Calculated properties

According to r²SCAN+D3(BJ), Cu4ZrS4 (space group I-42m) (under biaxial strain of +1.6% in the (110) plane) has an energy relative to the unstrained cell of 4.227 meV/atom and a mean in-plane stress, positive in tension of 2.294 GPa.
According to CAM-B3LYP, tin dioxide (SnO2) (space group Pbca) (under biaxial strain of +1.5% in the (001) plane) has an energy relative to the unstrained cell of 5.220 meV/atom and a mean in-plane stress, positive in tension of 4.846 GPa.
According to r²SCAN-L, half-Heusler titanium cobalt antimonide (space group F-43m) (uniaxially strained by -2% along [110]) has an energy relative to the unstrained cell of 4.494 meV/atom and a uniaxial stress, positive in tension of -3.965 GPa.
At the HSE06 level, Ca2N2S (space group C2/c) (uniaxially strained by +1.6% along [010]) shows an energy relative to the unstrained cell of 0.587 meV/atom and a uniaxial stress, positive in tension of 0.645 GPa.
At the PBEsol level, ordered Mg0.5Zn0.5O (space group Cmmm) (under biaxial strain of -0.75% in the (001) plane) shows an energy relative to the unstrained cell of 0.507 meV/atom and a mean in-plane stress, positive in tension of -0.931 GPa.
At the LDA level, GaGeP (space group P3m1) (strained +4.5% in shear between [0001] and [11-20]) shows an energy relative to the unstrained cell of 6.436 meV/atom and a shear stress of 2.241 GPa.
According to PET-MAD-S 1.6 (machine-learned potential), AuLiCuPSe4 (space group I-4) (+1.5% uniaxial strain along [001], other dimensions held) has an energy relative to the unstrained cell of 0.973 meV/atom and a uniaxial stress, positive in tension of 0.914 GPa.
At the EAM (force field) level, TaNi5 (space group F-43m) (uniaxially strained by +2.4% along [111], zero transverse strain) shows an energy relative to the unstrained cell of 5.228 meV/atom and a uniaxial stress, positive in tension of 5.782 GPa.
At the r²SCAN+D3(BJ) level, Bi3InS6 (space group R3m) (+4.5% biaxial strain in the (0001) plane, other dimensions held) shows an energy relative to the unstrained cell of 37.64 meV/atom and a mean in-plane stress, positive in tension of 4.854 GPa.
At the MACE-MPA-0 (machine-learned potential) level, Ir2CoNi (space group C2/m) (uniaxially strained by +0.75% along [100]) shows an energy relative to the unstrained cell of 0.908 meV/atom and a uniaxial stress, positive in tension of 2.971 GPa.
At the vdW-DF3-opt1 level, InBiO4 (space group Cmmm) (under biaxial strain of +1.5% in the (001) plane) shows an energy relative to the unstrained cell of 3.629 meV/atom and a mean in-plane stress, positive in tension of 2.984 GPa.
At the r2SCAN level, Ga2AlBP4 (space group P3m1) (+3% biaxial strain in the (10-10) plane) shows an energy relative to the unstrained cell of 21.86 meV/atom and a mean in-plane stress, positive in tension of 6.139 GPa.
At the SevenNet-l3i5 (machine-learned potential) level, SnGe3 (space group R3m) (+1% biaxial strain in the (0001) plane) shows an energy relative to the unstrained cell of 1.285 meV/atom and a mean in-plane stress, positive in tension of 0.772 GPa.
According to PBEsol, CV2 (space group P-3m1) (uniaxially strained by +2.4% along [11-20]) (remark: doubtful: a reported test of magnetic order or of stability may not show what is said of it) has an energy relative to the unstrained cell of -1.640 meV/atom.
At the BLYP level, indium (In) (space group I4/mmm) (uniaxially strained by -2% along [001]) (remark: doubtful) shows an energy relative to the unstrained cell of 0.249 meV/atom and a uniaxial stress, positive in tension of -0.038 GPa.
At the SevenNet-0 (machine-learned potential) level, Mo2Pd5Ir (space group Amm2) (strained +2.25% in shear between [100] and [001]) shows an energy relative to the unstrained cell of 1.583 meV/atom and a shear stress of 1.472 GPa.
According to SevenNet-0 (machine-learned potential), In6WO12 (space group R-3) (uniaxially strained by -2.4% along [0001]) has an energy relative to the unstrained cell of 3.889 meV/atom and a uniaxial stress, positive in tension of -4.073 GPa.
At the PET-MAD-S 1.6 (machine-learned potential) level, Pb2CdS3 (space group Immm) (under biaxial strain of +4.5% in the (001) plane) shows an energy relative to the unstrained cell of 29.62 meV/atom and a mean in-plane stress, positive in tension of 4.109 GPa.
According to PBEsol, CsRb2KS2 (space group P-4m2) (uniaxially strained by +3.6% along [100]) has an energy relative to the unstrained cell of 2.642 meV/atom and a uniaxial stress, positive in tension of 0.625 GPa.
At the rVV10 level, ScSeF (space group C2/m) (+2.25% biaxial (001) strain at constant perpendicular cell length) shows an energy relative to the unstrained cell of 9.346 meV/atom and a mean in-plane stress, positive in tension of 3.414 GPa.
According to PBEsol, LaBrClI (space group Pm) (strained +1.12% in shear between [100] and [010]) has an energy relative to the unstrained cell of 0.264 meV/atom and a shear stress of 0.246 GPa.
According to HSE12s, CuZnAs (space group P6_3mc) (under biaxial strain of +0.8% in the (11-20) plane) has an energy relative to the unstrained cell of 0.872 meV/atom and a mean in-plane stress, positive in tension of 0.915 GPa.
At the PBEsol level, Mg2HfO4 (space group C2/m) (under biaxial strain of -0.75% in the (100) plane) shows an energy relative to the unstrained cell of 1.142 meV/atom and a mean in-plane stress, positive in tension of -1.922 GPa.
At the CHGNet 0.3.0 (machine-learned potential) level, RbY2InS4 (space group P-6m2) (under biaxial strain of -1% in the (11-20) plane) shows an energy relative to the unstrained cell of 0.812 meV/atom and a mean in-plane stress, positive in tension of -0.468 GPa.
At the HSE06 level, B2 PdAl (space group Pm-3m) (+2.4% biaxial strain in the (001) plane) (remark: doubtful: the k-mesh, or the interpolation on it, may be too coarse) shows an energy relative to the unstrained cell of 10.88 meV/atom and a mean in-plane stress, positive in tension of 4.609 GPa.
At the LDA level, bct silicon (space group I4/mmm) (uniaxially strained by +0.75% along [001]) shows an energy relative to the unstrained cell of 0.613 meV/atom and a uniaxial stress, positive in tension of 1.254 GPa.
At the PBEsol level, stannite Cu2HgGeS4 (space group I-42m) (-0.75% uniaxial strain along [110]) shows an energy relative to the unstrained cell of 0.293 meV/atom and a uniaxial stress, positive in tension of -0.646 GPa.
According to r²SCAN+SOC, AgCNS (space group R3m) (+1% uniaxial strain along [1-100]) has an energy relative to the unstrained cell of 0.056 meV/atom and a uniaxial stress, positive in tension of 0.081 GPa.
At the PBEsol level, wurtzite InN (space group P63mc) (+3.6% shear strain between [1-100] and [11-20]) shows an energy relative to the unstrained cell of 3.328 meV/atom and a shear stress of 1.939 GPa.
At the HSE06 level, AgAuSn8 (space group C222) (+1% biaxial strain in the (100) plane) (remark: doubtful) shows an energy relative to the unstrained cell of 1.130 meV/atom.
According to HSE06, CuBiOTe (space group P4/nmm) (+1.5% uniaxial strain along [100], other dimensions held) has an energy relative to the unstrained cell of 1.887 meV/atom and a uniaxial stress, positive in tension of 2.042 GPa.
According to EAM (force field), Zr3Co (space group Cmcm) (+2.25% shear strain between [010] and [001]) (remark: doubtful: it relaxed to a cell whose proportions differ from the given one's by over 8%) has an energy relative to the unstrained cell of 1.572 meV/atom and a shear stress of 1.145 GPa.